We ran r2SCAN+rVV10 on a surface O atom (bonded to Si, and to V of the adsorbate; 0.4 Å below the adsorbate-free surface's top heavy atom) beside the adsorbed product of the step O-VO(OiPr)2* + H → O-VO(OiPr)(OCMe2)* + H2 (earlier: VO(OiPr)3 binds at O-H and loses OiPr as iPrOH) on α-cristobalite SiO2(101) with 4.9 single silanols per nm² (coverage 0.61 per nm²) (remark: the product may have lower forms) and found that its d(O–Si) is 1.58 Å and its distance from surface O to the bonded V atom of the adsorbate is 1.88 Å.